Calculated properties

Task: estimate the DFT-r2SCAN result for Y6GeSe2S3 (C2/m).
Answer: d_NN(Y–S) 2.77 angstrom, d_NN(Y–Ge) 2.81 angstrom and d_NN(Y–Se) 2.91 angstrom

Q: What does r2SCAN+rVV10 give for Fe2Te2Y5 (Cmcm)?
A: The net spin moment is 0.00 μ_B/atom.

Task: estimate the DFT-r2SCAN result for Ga2La3Rh4 (C2/m).
Answer: mean interband ε″ (800–2500 nm) 35

Task: estimate the DFT-r2SCAN result for KNpRhS3 (Cmcm).
Answer: atomic volume 23.8 Å3/atom

Task: estimate the DFT-r2SCAN result for CuIn5LaPt (Imm2).
Answer: number of 3d electrons per copper atom in filled states 9.7, centre of gravity of the occupied Cu 3d states with respect to the Fermi energy -3.53 eV, number of 5s electrons per indium atom in filled states 1.1, centre of gravity of the occupied In 5s states with respect to the Fermi energy -6.01 eV, number of 5p electrons per indium atom in filled states 2.1 and centre of gravity of the occupied In 5p states with respect to the Fermi energy -3.63 eV

Task: estimate the DFT-r2SCAN result for Ge2OSr2Y2 (I4/mmm).
Answer: electric field gradient V_zz at Sr 0.66 ×10²¹ V/m², Sr-site field-gradient asymmetry parameter 0.00, magnitude of the Sr quadrupole coupling constant 4.87 MHz, Sr NQR frequency ν_NQR (highest line) 0.811 MHz, electric field gradient V_zz at Y -5.20 ×10²¹ V/m² and Y-site field-gradient asymmetry parameter 0.32

Q: What does r2SCAN+rVV10 give for AsBaSr (P2_1/m)?
A: The ω_p is 1.60 eV, the r.m.s. Fermi speed is 3.85 ×10⁵ m/s, the ρ_0 × λ is 75.8 ×10⁻¹⁶ Ω m², the lowest plasma frequency ω_p is 0.72 eV, the Drude plasma energy (maximum over directions) is 2.40 eV and the resistivity–mean free path product along the best axis is 35.7 ×10⁻¹⁶ Ω m².

Q: What does DFT-r2SCAN give for MgSiSr (Pnma)?
A: The K_0 is 46 GPa.